First-principles data

AlBN2 in P3m1, no. 156 / LDA / average volume per atom: 8.1 Å3/atom